First-principles data

Compound	Space group	Case	Functional	Remark	Result	expt.
SrLa₃Ni₂N₄	#38	double counting: fixed, bands: pbesol, kelvin: 600	PBEsol+DMFT at 600 K with a fixed double counting	-	share of the density of states projected onto magnetic ions at the poorer gap edge in dynamical mean-field theory (0 if there is no gap or a wide band sets it) 0.00 %	-
MgSc₂ON₂	#11	-	DFT-r2SCAN	-	theoretical density 4.01 g/cm3; formation energy ΔE_cp relative to the most competing phases 88 meV per atom; E_coh per atom 6.05 eV atom⁻¹	-
Cu3VO4	I-42m	-	r²SCAN+U	-	formation enthalpy -1.28 eV atom⁻¹	-
SnIrTeSe₆	#149	-	r²SCAN+rVV10	-	V/N 24.8 A^3/atom	-
ordered Sn₀.₃₇₅Ge₀.₆₂₅	#11	-	DFT-r2SCAN	-	formation enthalpy 0.04 eV atom⁻¹	-
Sr₂Mn₂NCl₅	#113	-	r²SCAN+U+rVV10	-	bulk modulus 45 GPa	-
HfMn₄P₂	#136	-	DFT-r2SCAN	-	V/N 12.9 A^3/atom	-
Co₂GeO₅	#15	-	r²SCAN+U	-	V/N 8.8 A^3/atom	-
parawollastonite (CaSiO3)	P21/c	-	r²SCAN0	-	theoretical VBM–CBM gap 7.85 eV	-
LaNbO	#129	-	DFT-r2SCAN	-	maximum local moment m_max 0.78 μ_B; net magnetization 0.00 T; magnitude of the spin polarisation of the Fermi-level density of states 0.00 %; E(lowest non-FM order) − E(FM) -112 meV per magnetic atom	-
CuGa₃O₆	#14	-	DFT-r2SCAN	-	theoretical VBM–CBM gap 0.94 eV	-
NaTi₂Se₃	#194	-	DFT-r2SCAN	-	shear modulus G 35 GPa; Young's modulus 86 GPa	-
Mn4Ni3Cu9	P4/mmm	-	DFT-r2SCAN	-	maximum local moment m_max 3.76 μ_B; net magnetization 0.00 T; magnitude of the spin polarisation of the Fermi-level density of states 0.00 %; E(lowest non-FM order) − E(FM) -57 meV per magnetic atom	-
LaCrCoSi₂	#129	(102)-oriented surface	DFT-PBEsol	-	surface energy σ 1.71 J m-2	-
Cs₂NiO₃	#64	-	DFT-r2SCAN	-	formation enthalpy -1.22 eV atom⁻¹	-
ZnHfO3	Imma	-	DFT-r2SCAN	-	formation enthalpy -2.84 eV atom⁻¹	-
TiIn₂Sn	#55	-	DFT-r2SCAN	-	theoretical density 7.31 g/cm3; formation energy ΔE_cp relative to the most competing phases 24 meV per atom; E_coh per atom 3.37 eV atom⁻¹; density of states at the Fermi energy 0.42 per eV per atom	-
LiAgSn₂F₁₀·2H₂O	#1	(-111)-oriented surface	DFT-r2SCAN	perhaps lowered by a distortion	surface energy σ 0.30 J m-2	-
MoMn	#221	-	DFT-r2SCAN	-	magnetic moment 0.71 μ_B/atom	-
BaMgP2	Pnma	-	r²SCAN+rVV10	-	magnetic moment 0.00 μ_B/atom	-
CrNi2Ga2	P4/nmm	-	DFT-r2SCAN	-	V/N 12.2 A^3/atom	-
Y₉C	#166	-	DFT-r2SCAN	the magnetic order is undecided	maximum local moment m_max 0.42 μ_B; net magnetization 0.13 T; magnitude of the spin polarisation of the Fermi-level density of states 13 %; E(lowest non-FM order) − E(FM) -1 meV per magnetic atom	-
Fe₄PS₇	#146	-	DFT-r2SCAN	-	V/N 13.3 A^3/atom	-
BaTa₃Zn₅	#164	-	DFT-r2SCAN	the magnetic order is undecided	maximum local moment m_max 0.15 μ_B; net magnetization 0.03 T; magnitude of the spin polarisation of the Fermi-level density of states 2 %	-
V₉Mn₁₂InGa₂	#139	(110)-oriented surface	DFT-r2SCAN	-	surface energy σ 1.92 J m-2	-
MgMn₃Te₆	#163	-	DFT-r2SCAN	-	theoretical VBM–CBM gap 0.00 eV	-
K₁₄LaTcSi₄O₂₀	#82	-	DFT-r2SCAN	-	magnetic moment 0.00 μ_B/atom	-
BaTiS₃	#14	-	r²SCANh	-	theoretical direct gap E_g^dir 1.20 eV; theoretical density 3.95 g/cm3	BaTiS3 (hexagonal, P63cm): band gap 0.3 eV (approximate value)
IrAsO₅	#2	-	r²SCAN+rVV10	-	V/N 9.9 A^3/atom	-
LaPtNbO₆	#2	-	DFT-HSE06	-	theoretical direct gap E_g^dir 2.23 eV; theoretical density 7.65 g/cm3	-
CoSc₂VN₄	#12	-	DFT-r2SCAN	-	magnetic moment 0.00 μ_B/atom	-
rhombohedral perovskite LaAlO₃	-	(12-32)-oriented surface	DFT-r2SCAN	-	surface energy σ 1.57 J m-2	-